PET-OMat-S (machine-learned potential) predicts that Ga8AsN7 (space group Fm-3m, no. 225) has a mean atomic volume of 11.0 Å³ per atom.